a mean-field microkinetic model on optB88-vdW//rev-vdW-DF2 (worse than guessing on published processes) predicts that three-reactant thermal ALD of rhodium on the Rh(111) facet, with a RhH(PF3)4 dose, then an O2 dose, then a H2 dose (doses: 10 Pa for 2 s then 100 Pa for 10 s then 100 Pa for 10 s, with 5 s purges) (remark: this model missed its lab check; unlimited, CVD-like growth from an endless supply of gas; not yet steady) has a net Rh GPC at 100 °C of 3.3 atoms/nm².